Simulation summary

formula; space group; system; functional; E_vac − E_F [eV]; experiment
orthorhombic Mn2B; Fddd; (133) surface; r2SCAN; 4.35; -
Dy3Ir7B2; #166; (01-18) face; r2SCAN; 4.29; -
La3Ni2Ge2; #71; (001) face, spin polarization neglected; PBEsol; 2.58; -
Hf6InN; #148; (10-11) face; r2SCAN; 3.77; -
fcc lead; -; (110) face; r2SCAN; 3.78; Pb (A1 (fcc), Fm-3m): work function = 4.02 eV (thermionic emission)
LaRh3PtB; P6/mmm; (10-11) surface; r2SCAN; 3.75; -
Zr2TaC2; #15; (010) face; r2SCAN; 2.64; -
Hf2CoIn; #12; (100) face, spin polarization neglected; r2SCAN; 3.00; -
MnAl2Si; #194; (21-30) face; r2SCAN; 4.44; -
Fe5Co4Ge; C2/m; (510) surface; r2SCAN; 4.81; -
Ti2Cu3; P4/nmm; (112) surface; PBEsol; 3.94; -
Zr5Al3N; #193; (10-12) face; LDA; 4.24; -